Computed values

Crystal, Symmetry, Theory, Incompressibility [GPa]
MgIr8, I4/mmm, PBEsol, 314
MgLi2SiSeS3, Cm, PET-OMat-S (machine-learned potential), 42